Calculated properties

Task: estimate the DD-RSH-CAM result for H at an interstitial site in orthorhombic Ga5As3S3 (Pmm2).
Answer: (−1/+1) charge transition level above the VBM 1.83 eV and (−1/+1) charge transition level below the CBM 0.15 eV

Task: estimate the r²SCAN with HSE06 band edges result for Te substituting for As in skutterudite iridium triarsenide (remark: further charges may be stable).
Answer: zero-phonon line for electron capture in charge state +1 0.42 eV, Franck–Condon shift for electron capture at charge +1 0.17 eV, average phonon energy for electron capture in charge state +1 19 meV, lower-bound estimate of the Huang–Rhys parameter S for electron trapping in charge state +1 9.0, classical NMP barrier (e⁻ capture, initial charge state +1) 0.09 eV and emission peak energy for radiative electron capture in charge state +1 0.25 eV

Task: estimate the HSE result for orthorhombic SrNb8O14 (010) (Pbam) (outermost layer a half-occupied layer of O, subsurface O, from the bulk band edges).
Answer: E_vac − E_CBM 5.3 eV

Q: What does r²SCAN+rVV10 with HSE06 band edges give for La substituting for Sr in orthorhombic Sr2MgAs2 (Cmc21) (4a position (0, 0.04, 0), optimal growth conditions for forming this defect) (remark: further charges may be stable)?
A: The ΔEf(q = +1) with the Fermi energy at the VBM is -0.84 eV and the ΔEf(q = 0) with the Fermi energy at the VBM is 0.98 eV.

Task: estimate the r²SCAN with HSE06 band edges result for a S vacancy defect in orthorhombic BaCa2ZnS4 (Cmcm) (position 4a, x/a = 0, y/b = 0, z/c = 0) (remark: further charges may be stable; The perfect crystal gains by a distortion that a defect or a carrier set off in another calculation, so it is probably unstable at 0 K, and these numbers are for the undistorted form).
Answer: spectral width of the emission at room temperature (h⁺ capture, initial q = +1) 0.44 eV

Task: estimate the r²SCAN result for the (100) surface of Ti2Pd3 (Cmcm) (ending in Pd over Ti).
Answer: E_vac − EF 4.8 eV

Task: estimate the r²SCAN with HSE06 band edges result for Fe substituting for Ga in orthorhombic GaAlN2 (Pmc21).
Answer: number of singly occupied orbitals in the +2 charge state 3, number of singly occupied orbitals in the +1 charge state 4, number of singly occupied orbitals in the 0 charge state 5 and number of singly occupied orbitals in the -1 charge state 4

Task: estimate the r²SCAN result for triclinic Gd4Zr3O12 (01-2) (P-1) (outermost layer 2 O, subsurface O).
Answer: occupied surface-state level above the bulk VBM 0.40 eV and mean tensile surface stress (τ11 + τ22)/2 1.7 N/m

Task: estimate the r²SCAN result for Pd migration by the interstitial mechanism in Cu2O (Pn-3m) (cuprite, charge 0).
Answer: 3D migration energy barrier Em 0.26 eV

Q: What does r²SCAN+rVV10 give for monoclinic C6H8MnO4 (010) (C2/c) (outermost layer MnH2O2, subsurface 2 H)?
A: The outward displacement of the outermost H atoms relative to the slab centre is -0.01 angstrom, the outward displacement of the outermost Mn atoms relative to the slab centre is -0.18 angstrom and the outward displacement of the outermost O atoms relative to the slab centre is 0.00 angstrom.

Q: What does r²SCAN give for tetragonal MgMo2Si2 (110) (P4/mbm) (outermost layer 2 Mg, subsurface Mo and, on the other side, outermost layer Mo, subsurface Si)?
A: The mean surface excess energy per unit area is 2.24 J/m2 and the isotropic part of the mean tensile surface stress is 2.1 N/m.

Q: What does r²SCAN with HSE06 band edges give for La substituting for Sr in monoclinic Sr2Bi2O2S3 (C2/m) (under the most favorable growth conditions for the defect)?
A: The defect formation energy at mid-gap is 0.18 eV.